Calculated properties

With r2SCAN-D4//ωB97X-D3(BJ), we obtain for the reaction of BBr3 with CH3CH(CH3)OH to form BBr2OCH(CH3)2 and HBr in the gas phase (remark: the same calculation in ωB97M-V missed its lab check on activation energies) an enthalpy of activation at 298 K (singlet pathway, from separated reactants) of -11.3 kJ/mol. Calculations on the gas-phase ligand exchange GeH3Cl + BH3 → GeH4 + BH2Cl with r2SCAN-D4//ωB97X-D3(BJ) (remark: not checked against measurements) yield an enthalpy of activation at 298 K (singlet pathway, from separated reactants) of 25.9 kJ/mol. Calculations on the gas-phase protolysis Ti(N(CH3)2)2Cl2 + CH3OH → Ti(N(CH3)2)(CH3O)Cl2 + HN(CH3)2 with ωB97M-V//ωB97X-D3(BJ) (remark: this method missed its lab check on activation energies) yield an enthalpy of activation at 298 K (singlet pathway, from separated reactants) of -6.6 kJ/mol. Calculations on the abstraction SiCl(CH3)3(g) + O(g) → SiCl(CH2)(CH3)2(g) + OH(g) with PW6B95-D3(BJ)//ωB97X-D3(BJ) (remark: the same calculation in ωB97M-V missed its lab check on activation energies) yield a ΔH‡(298 K) relative to separated reactants on the triplet surface of 10.5 kJ/mol. Calculations on the gas-phase protolysis Sc(MeCp)3 + HI → Sc(MeCp)2I + MeCpH (MeCpH: 1-methylcyclopentadiene) with r2SCAN-D4//ωB97X-D3(BJ) (remark: the same calculation in ωB97M-V missed its lab check on activation energies) yield an enthalpy of activation at 298 K (singlet pathway, from separated reactants) of -9.9 kJ/mol. Calculations on the gas-phase reaction Mo(CH2CHCH2)Cp(CO)2 + SiH(CH3)3 → MoHCp(CO)2 + Si(CH2CHCH2)(CH3)3 with PBE0-D3(BJ)//ωB97X-D3(BJ) (remark: not checked against measurements) yield an enthalpy of activation at 298 K (singlet pathway, from separated reactants) of 168.8 kJ/mol. With r2SCAN-D4//ωB97X-D3(BJ) (ωB97X-V for some structures), we obtain for the homogeneous gas reaction W(CH3)6 + SiF2 → W(SiF2CH3)(CH3)5 (bond insertion) (remark: the same calculation in ωB97M-V missed its lab check on activation energies) an enthalpy of activation at 298 K (singlet pathway, from separated reactants) of -5.2 kJ/mol. With r2SCAN-D4//ωB97X-D3(BJ), we obtain for the gas-phase reaction Mo(MeCp)(CO)2(NO) + SiH(OSiH3)3 → MoH(CO)2(NO) + Si(OSiH3)3(cyclo[C(CH3)CHCHCHCH]) (second reactant: a molecular model of a hydride; surface modeled: silica) (remark: not checked against measurements; the saddle lies below the separated products) an enthalpy of activation at 298 K (singlet pathway, from separated reactants) of 211.8 kJ/mol. Calculations on the gas-phase protolysis Ir(acac)3 + CH3OH → Ir(CH3O)(acac)2 + Hacac (Hacac: acetylacetone (enol), acac: acetylacetonate) with PBE0-D3(BJ)//ωB97X-D3(BJ) (remark: the same calculation in ωB97M-V missed its lab check on activation energies; the saddle lies below the separated products) yield an enthalpy of activation at 298 K (singlet pathway, from separated reactants) of 89.2 kJ/mol. Calculations on the reaction of CuI with Si2Cl6 to form Cu(SiCl3) and SiCl3I in the gas phase with PBE0-D3(BJ)//ωB97X-D3(BJ) (remark: not checked against measurements; the saddle lies below the separated products) yield an enthalpy of activation at 298 K (singlet pathway, from separated reactants) of 4.6 kJ/mol. With PBE0-D3(BJ)//ωB97X-D3(BJ), we obtain for the gas-phase ligand exchange NbH3Cp2 + SiH2Cl2 → NbH2Cp2Cl + SiH3Cl (remark: not checked against measurements; part of the path wasn't followed, so the barrier may be higher) an enthalpy of activation at 298 K (singlet pathway, from separated reactants) of 88.2 kJ/mol. With PBE0-D3(BJ)//ωB97X-D3(BJ), we obtain for the gas-phase ligand exchange AlH(CH3CH(CH3)O)(CH3) + SiH4 → AlH2(CH3CH(CH3)O) + SiH3CH3 (remark: not checked against measurements) an enthalpy of activation at 298 K (singlet pathway, from separated reactants) of 91.9 kJ/mol. Calculations on the gas-phase protolysis TaH3Cp2 + HI → TaH2Cp2I + H2 with ωB97M-V//ωB97X-D3(BJ) (remark: this method missed its lab check on activation energies) yield an enthalpy of activation at 298 K (singlet pathway, from separated reactants) of 45.6 kJ/mol. Calculations on SiH3I + AlH3 → SiH4 + AlH2I (gas-phase ligand exchange) with r2SCAN-D4//ωB97X-D3(BJ) (remark: not checked against measurements) yield an enthalpy of activation at 298 K (singlet pathway, from separated reactants) of -7.9 kJ/mol. With PW6B95-D3(BJ)//ωB97X-D3(BJ), we obtain for the vapor-phase protonolysis (C5H5)Ru(CO)2Et + HBr → Ru(C2H5)Br(CO)2 + CpH (remark: the same calculation in ωB97M-V missed its lab check on activation energies) an enthalpy of activation at 298 K (singlet pathway, from separated reactants) of 112.7 kJ/mol. Calculations on the gas-phase ligand exchange MoO(CH3)2Cl2 + Al(CH3)3 → MoO(CH3)3Cl + Al(CH3)2Cl with PBE0-D3(BJ)//ωB97X-D3(BJ) (ωB97X-V for some structures) (remark: not checked against measurements) yield an enthalpy of activation at 298 K (singlet pathway, from separated reactants) of -31.0 kJ/mol. With ωB97M-V//ωB97X-D3(BJ), we obtain for the reaction of GeCl3I with HI to form GeCl2I2 and HCl in the gas phase (remark: this method missed its lab check on activation energies) an enthalpy of activation at 298 K (singlet pathway, from separated reactants) of 141.4 kJ/mol. With ωB97M-V//ωB97X-D3(BJ), we obtain for the reaction of In(CH3)3 with H2O2 to form In(CH3)2(OOH) and CH4 in the gas phase (remark: this method missed its lab check on activation energies) an enthalpy of activation at 298 K (singlet pathway, from separated reactants) of 27.5 kJ/mol. With PBE0-D3(BJ)//ωB97X-D3(BJ), we obtain for the gas-phase protolysis TiCpCl3 + CH3OH → Ti(CH3O)Cl3 + CpH (remark: the same calculation in ωB97M-V missed its lab check on activation energies; part of the path wasn't followed, so the barrier may be higher) an enthalpy of activation at 298 K (singlet pathway, from separated reactants) of 91.2 kJ/mol. Calculations on the reaction of SiI(CH3)3 with HI to form SiI2(CH3)2 and CH4 in the gas phase with r2SCAN-D4//ωB97X-D3(BJ) (remark: the same calculation in ωB97M-V missed its lab check on activation energies) yield an enthalpy of activation at 298 K (singlet pathway, from separated reactants) of 136.6 kJ/mol. With r2SCAN-D4//ωB97X-D3(BJ), we obtain for the gas-phase oxidative addition CoCl2 + H2O → CoH(OH)Cl2 (remark: the same calculation in ωB97M-V missed its lab check on activation energies) an enthalpy of activation at 298 K (doublet pathway, from separated reactants) of 169.3 kJ/mol. With PW6B95-D3(BJ)//ωB97X-D3(BJ), we obtain for the gas-phase reaction MoCp2 + Si(OH)(NH2)3 → MoH(OSi(NH2)3)Cp2 (second reactant: a molecular model of a silanol on nitride; surface modeled: silicon nitride) (remark: not checked against measurements) an enthalpy of activation at 298 K (singlet pathway, from separated reactants) of 25.3 kJ/mol. With PW6B95-D3(BJ)//ωB97X-D3(BJ), we obtain for the reaction of NbF3I2 with HI to form NbF2I3 and HF in the gas phase (remark: the same calculation in ωB97M-V missed its lab check on activation energies) an enthalpy of activation at 298 K (singlet pathway, from separated reactants) of 32.3 kJ/mol. With PBE0-D3(BJ)//ωB97X-D3(BJ), we obtain for the gas-phase abstraction Ni(tmeda)Cl2 + Cl → Ni(CH3N(CH3)CH2CHN(CH3)CH3)Cl2 + HCl (tmeda: tetramethylethylenediamine) (remark: the same calculation in ωB97M-V missed its lab check on activation energies; spin-contaminated; part of the path wasn't followed, so the barrier may be higher) an enthalpy of activation at 298 K (doublet pathway, from separated reactants) of -56.6 kJ/mol. Calculations on PtCl2(CO)2 + Al(C2H5)3 → Pt(C2H5)Cl(CO)2 + Al(C2H5)2Cl (gas-phase ligand exchange) with PBE0-D3(BJ)//ωB97X-D3(BJ) (remark: not checked against measurements) yield an enthalpy of activation at 298 K (singlet pathway, from separated reactants) of -14.1 kJ/mol. With ωB97M-V//ωB97X-D3(BJ), we obtain for the reaction of CuI with SiHCl3 to form Cu(SiCl3) and HI in the gas phase (remark: not checked against measurements; the saddle lies below the separated products) an enthalpy of activation at 298 K (singlet pathway, from separated reactants) of 87.0 kJ/mol. With ωB97M-V//ωB97X-D3(BJ), we obtain for the gas-phase protolysis HfCl2F2 + HF → HfClF3 + HCl (remark: this method missed its lab check on activation energies) an enthalpy of activation at 298 K (singlet pathway, from separated reactants) of -11.9 kJ/mol. With PBE0-D3(BJ)//ωB97X-D3(BJ), we obtain for the gas-phase ligand exchange InCl3 + SiH2I2 → InCl2I + SiH2ClI (remark: not checked against measurements) an enthalpy of activation at 298 K (singlet pathway, from separated reactants) of 13.4 kJ/mol. Calculations on RuCl4 + SiH2I2 → RuCl3I + SiH2ClI (gas-phase ligand exchange) with PBE0-D3(BJ)//ωB97X-D3(BJ) (remark: not checked against measurements; a ground state's spin is unsure; part of the path wasn't followed, so the barrier may be higher) yield an enthalpy of activation at 298 K (singlet pathway, from separated reactants) of 48.7 kJ/mol. Calculations on the reaction of BBr2F with HF to form BBrF2 and HBr in the gas phase with r2SCAN-D4//ωB97X-D3(BJ) (remark: the same calculation in ωB97M-V missed its lab check on activation energies) yield an enthalpy of activation at 298 K (singlet pathway, from separated reactants) of 27.3 kJ/mol. With PBE0-D3(BJ)//ωB97X-D3(BJ), we obtain for Cu(Me-amd)(g) + Cl(g) → Cu(CH3NC(CH2)NCH3)(g) + HCl(g) (Me-amd: N,N'-dimethylacetamidinate) (remark: the same calculation in ωB97M-V missed its lab check on activation energies; the saddle lies below the separated products) an enthalpy of activation at 298 K (doublet pathway, from separated reactants) of -41.6 kJ/mol. Calculations on the gas-phase abstraction Si(CH3)4 + Cl → Si(CH2)(CH3)3 + HCl with r2SCAN-D4//ωB97X-D3(BJ) (remark: the same calculation in ωB97M-V missed its lab check on activation energies; the saddle lies below the separated products) yield an enthalpy of activation at 298 K (doublet pathway, from separated reactants) of -47.9 kJ/mol.